{"formula": "epsilon-vanadyl phosphate", "sg": "Cc", "xc": "G0W0@r2SCAN", "theoretical G0W0+SOC direct band gap [eV]": 3.76, "theoretical difference between the direct and fundamental band gaps (G0W0+SOC) [eV]": 0.03}
{"formula": "ordered GaSb0.5P0.5", "sg": "I-42d", "xc": "G0W0@r2SCAN (with r2SCAN's spin-orbit coupling added)", "theoretical G0W0+SOC direct band gap [eV]": 1.54, "theoretical difference between the direct and fundamental band gaps (G0W0+SOC) [eV]": 0.00}
{"formula": "TiHf2O6", "sg": "Pbcn", "xc": "G0W0@r2SCAN (with r2SCAN's spin-orbit coupling added)", "theoretical G0W0+SOC direct band gap [eV]": 5.50, "theoretical difference between the direct and fundamental band gaps (G0W0+SOC) [eV]": 0.05}
{"formula": "InScS3", "sg": "Cmc21", "xc": "G0W0@r2SCAN (with r2SCAN's spin-orbit coupling added)", "theoretical G0W0+SOC direct band gap [eV]": 3.28, "theoretical difference between the direct and fundamental band gaps (G0W0+SOC) [eV]": 0.11}